{"formula": "Fe3AlC", "sg": "R-3m", "xc": "r2SCAN", "density [g/cm³]": 6.18, "cohesive energy [eV/atom]": 5.07, "states at Fermi level [per eV per atom]": 0.641}